1. Pt3S2Se4 (P3m1, No. 156), neutral Vac_S center (site 1 of 2), 36-site supercell: PBE+D3(BJ) density of states within about 0.4 eV of the Fermi level 0.256 states/eV per atom
2. WRuN2 (P3m1, No. 156), neutral C_i center, 32-site supercell: DFT-PBEsol density of states within about 0.4 eV of the Fermi level 0.476 states/eV per atom
3. CSi7 (P-4m2, No. 115): SCAN density of states within about 0.4 eV of the Fermi level 0.045 states/eV per atom
4. ordered Hf0.6Zr0.4N (Immm, No. 71), C_N center (site 3 of 3), with 10% carbon: revPBE density of states within about 0.4 eV of the Fermi level 0.292 states/eV per atom